{"formula": "Fe3O4 (110) [Fd-3m] on top of MnF2 (100) [P42/mnm]", "xc": "r²SCAN+rVV10 with HSE06 band edges", "remark": "this method failed a lab check: a barrier's change between two metals on one substrate", "φ_Bn [eV]": 2.33, "φ_Bp [eV]": 2.49}
{"formula": "rhombohedral trifluoride-structured AlF3 (11−20)–Co (0001) interface", "xc": "r²SCAN+rVV10 with HSE06 band edges", "φ_Bn [eV]": 2.00}